Simulation summary

* AgGaSeS [#9]: r²SCAN+rVV10 formation energy -0.57 eV atom⁻¹
* Mg5Au4Zn4 [#87]: r²SCAN formation energy -0.39 eV atom⁻¹
* Zr2Ta2C3 [#12]: r²SCAN formation energy -0.87 eV atom⁻¹
* Co12Ga3Ge [#166]: r²SCAN formation energy -0.07 eV atom⁻¹